First-principles data

formula	space group	method	result
C<sub>15</sub>H<sub>11</sub>Cl<sub>2</sub>NO<sub>2</sub>	P-1	r²SCAN+rVV10	valence-band separation E<sub>v1</sub> − E<sub>v2</sub> 0.00 eV
BrOPu	P4/nmm	r2SCAN	elastic constant C<sub>11</sub> 122 GPa; elastic constant C<sub>12</sub> 33.3 GPa; elastic constant C<sub>13</sub> 16.3 GPa; elastic constant C<sub>33</sub> 14.8 GPa; elastic constant C<sub>44</sub> 17.2 GPa; elastic constant C<sub>66</sub> 45.1 GPa
AsCuSe	Pbcn	r2SCAN	minimum copper–arsenic bond distance d<sub>min</sub> 2.34 angstrom; minimum copper–selenium bond distance d<sub>min</sub> 2.39 angstrom
Ca4Zn2In	R-3m	r2SCAN	cell volume per atom 28.9 A^3/atom